Computed values

Calculations on PbHf24Ge7O64 [P-42m] with r2SCAN yield a volume of 10.9 Å³/atom.